First-principles data

PBEsol predicts that Ag2ZnSnS4 (Pmn21) has a S-wave velocity of the polycrystalline material of 1.957 km s⁻¹ and a ΘD (elastic) of 233.4 K.
PBEsol gives InBPSb (R3m, no. 160) a S-wave velocity of the polycrystalline material of 2.936 km s⁻¹ and a ΘD (elastic) of 348.8 K.
PBEsol gives BAlAsSb (R3m, no. 160) a S-wave velocity of the polycrystalline material of 3.362 km s⁻¹ and a ΘD (elastic) of 404.7 K.
PET-MAD-S 1.6+D3(BJ) (machine-learned potential) predicts that 3C-GeC has a S-wave velocity of the polycrystalline material of 5.064 km s⁻¹ and a ΘD (elastic) of 729.0 K.
Experimentally, Li (P63/mmc) has a Debye temperature of 355 K (hcp, calorimetric, low-temperature limit). Experimentally, Li (Im-3m) has a transverse speed of sound of 2820 m/s (at 12 MHz). PBE+D3(BJ) predicts that hcp Li has a S-wave velocity of the polycrystalline material of 3.168 km s⁻¹ and a ΘD (elastic) of 396.7 K.
PBEsol gives Sn3PbSeS3 (Imma, no. 74) a S-wave velocity of the polycrystalline material of 2.268 km s⁻¹ and a ΘD (elastic) of 257.6 K.
PBEsol predicts that HfTiS2Se2 (C2) has a S-wave velocity of the polycrystalline material of 1.298 km s⁻¹ and a ΘD (elastic) of 142.3 K.
GFN1-xTB (tight binding) predicts that In3P2As (P63mc, no. 186) has a S-wave velocity of the polycrystalline material of 2.084 km s⁻¹ and a ΘD (elastic) of 232.3 K.